Zn2SSe (space group P3m1)
functional: PET-MAD-S 1.6 (machine-learned potential)
remark: without LO-TO splitting
top zone-centre optical mode: 327 1/cm

Pt2Pd2GeSn (space group Pmmm)
functional: SevenNet-l3i5 (machine-learned potential)
remark: without LO-TO splitting
top zone-centre optical mode: 211 1/cm

Sn3Si5 (space group P3m1)
functional: GFN1-xTB (tight binding)
remark: without LO-TO splitting
top zone-centre optical mode: 444 1/cm

ThCr2Si2-type Ir2YSi2, P = 9 GPa
functional: SevenNet-0 (machine-learned potential)
remark: without LO-TO splitting
top zone-centre optical mode: 467 1/cm

InH2F (space group P4/mmm)
functional: DFT-PBEsol
remark: without LO-TO splitting
top zone-centre optical mode: 1627 1/cm

AlMg4Sb (space group R-3m)
functional: PET-OMAD-S (machine-learned potential)
remark: without LO-TO splitting
top zone-centre optical mode: 313 1/cm

CdZnSeTe (space group R3m), +1% uniaxial strain along [1-100]
functional: Stillinger-Weber (force field)
remark: without LO-TO splitting
top zone-centre optical mode: 296 1/cm

NbNaSe2 (space group P63/mmc), ε_biax = -2.4% in the (0001) plane
functional: DFT-PBEsol
remark: without LO-TO splitting
top zone-centre optical mode: 325 1/cm

Sc2GaAlO6 (space group R3)
functional: DFT-PBEsol
remark: without LO-TO splitting
top zone-centre optical mode: 664 1/cm

In2AsSb (space group P-4m2)
functional: DFT-PBE
remark: without LO-TO splitting
top zone-centre optical mode: 186 1/cm

Al2NP (space group P3m1)
functional: SevenNet-0 (machine-learned potential)
remark: without LO-TO splitting
top zone-centre optical mode: 601 1/cm

Sb4Si3O12 (space group I-43d)
functional: MACE-MPA-0 (machine-learned potential)
remark: without LO-TO splitting
top zone-centre optical mode: 933 1/cm